amorphous InGaZnO4 of low density (5.24 g/cm³), H atom (neighbours Zn at 1.67 Å (which has 3 O), In at 1.89 Å (2 O); nearest O at 2.85 and 2.98 Å) at an O vacancy holding one H (charge -1; as H on metal; the missing O was bonded to 2 In and 2 Zn; nearest metals In at 1.5 Å, In at 2.1 Å, Zn at 2.5 Å, Zn at 2.6 Å and Ga at 3.9 Å) / HSE06 on r²SCAN geometries (remark: such values missed their lab check, which had only other elements; a learned potential made the glass; metals trap two of the electrons, and in HSE06 such forms are almost never as stable as charge +1) / quadrupole coupling C_Q of ²H 0.079 MHz / field-gradient asymmetry η 0.11